{"formula": "aqueous [VO(C6H5O2)(OH)2]", "case": "tetrahedral, singlet, ligand bound by 1 phenolic O, protonated at phenolic O; ligand, in any protonation state: catecholate", "xc": "B3LYP-D4/C-PCM with 12 explicit outer waters", "mean bond length from V to the ligand's phenolic O [Å]": 1.793, "mean V–oxo bond distance [angstrom]": 1.591, "average V–OH bond length [angstrom]": 1.752, "number of hydrogen bonds donated to outer-sphere water molecules": 3, "hydrogen-bond number NHB (donor: outer waters, acceptor: solute)": 4}
{"formula": "aqueous [VO(C6H5O2)(OH)(H2O)2]⁺ ion", "case": "octahedral, singlet, ligand bound by 1 phenolic O and 1 phenolic OH, protonated at coordinated phenolic O; ligand, in any protonation state: catecholate", "xc": "B3LYP-D4/C-PCM with 12 explicit outer waters", "mean bond length from V to the ligand's phenolic O [Å]": 1.862, "mean bond length from V to the ligand's phenolic OH [Å]": 2.301, "mean V–oxo bond distance [angstrom]": 1.578, "average V–OH bond length [angstrom]": 1.773, "average V–OH₂ bond length [angstrom]": 2.045, "number of hydrogen bonds donated to outer-sphere water molecules": 6}